DFT results

thermal atomic layer deposition of Rh on Rh(211) using [RhCl(CO)₂]2 and N₂H₄, doses: 10 Pa for 2 s then 100 Pa for 10 s, with 5 s purges
functional: a mean-field microkinetic model on rev-vdW-DF2 (worse than guessing on published processes)
remark: this model missed its lab check; every site acts as a step edge in the model; the model has no sink for the precursor's carbon, so any that stays limits growth
lowest temperature of the ALD window (scanned from 50 to 400 °C): 50 °C